Simulation summary

At the HISS level, a Si vacancy with added 3 H near the interface of SiO2 on 4H-SiC(11-20) (2.3 Å on the 4H-SiC side of interface 1) (remark: one site in one model; the defect moves or rebonds away from this site; not checked against measurements) shows an energy released on binding 3 free H atoms at constant charge -1 of 12.42 eV.
At the r2SCAN level, V_Si + 3 H near the Si4O5N2/Si(001) interface (z = 3.4 Å into Si, with z = 0 at interface 1) (remark: one site in one model; a nearby site is lower; a lower state of another sort isn't counted; not checked against measurements) shows an energy released on binding 3 free H atoms at constant charge +1 of 9.58 eV, an energy released on binding 3 free H atoms at constant charge -1 of 9.39 eV and a binding energy relative to 3 free H atoms (positive if bound), Fermi level at the CBM of Si of 9.39 eV.